Computed values

Crystal, Case, Theory, Remark, Result
"hydroxylated monoclinic HfO2(-111), with 2.3 terminal OH and 2.3 bridging OH per nm²", "Xe atom (bonded to Hf of the surface) of reacted XeF2 (split into Xe (on Hf) and 2 × F (on Hf)), coverage 0.76 per nm²", HSE06 ΔSCF on r²SCAN+rVV10 geometries, "its lab check passed, but had no case like this; other products may be lower", "EB(Xe 3d5/2) (adsorbate-free surface E_vac = 0, calibrated to one experimental line) 675.66 eV"
"InGaZnO4 (amorphous, bare surface)", "Xe atom (bonded to Zn of the surface) of reacted XeF2 (split into Xe (on Zn) and 2 × F (on Ga)), adsorption density 0.86 nm⁻²", r²SCAN ΔSCF on r²SCAN+rVV10 geometries, "its lab check passed, but had no case like this; one small patch, and a learned potential made the glass; other products may be lower", "EB(Xe 3d5/2) (adsorbate-free surface E_vac = 0, calibrated to one experimental line) 676.67 eV"
clean Si(100)-p(2×2) surface with asymmetric dimers, "Xe atom (no bond to the surface) of reacted XeF2 (split into Xe (with no bond to the surface) and 2 × F (on Si)), adsorption density 0.85 nm⁻²", HSE06 ΔSCF on r²SCAN+rVV10 geometries, "its lab check passed, but had no case like this; other products may be lower", "EB(Xe 3d5/2) (adsorbate-free surface E_vac = 0, calibrated to one experimental line) 675.35 eV"
amorphous SiO2 with 4.1 Si-CH3 per nm², "Xe atom (no bond to the surface) of reacted XeF2 (split into Xe (with no bond to the surface), CH3F (with CH3 from the slab, with no bond to the surface) and F (on Si)), coverage 0.69 per nm²", HSE06 ΔSCF on r²SCAN+rVV10 geometries, "its lab check passed, but had no case like this; one small patch, and a learned potential made the glass; other products may be lower", "EB(Xe 3d5/2) (adsorbate-free surface E_vac = 0, calibrated to one experimental line) 675.13 eV"
uncovered (111) face of rhodium, "Xe atom (bonded to Rh of the surface) of reacted XeF2 (split into Xe (on Rh) and 2 × F (on Rh)), adsorption density 1.01 nm⁻²", RPBE ΔSCF on r²SCAN+rVV10 geometries, "its lab check passed, but had no case like this; other products may be lower", "EB(Xe 3d5/2) (EF = 0, calibrated to one experimental line) 669.88 eV"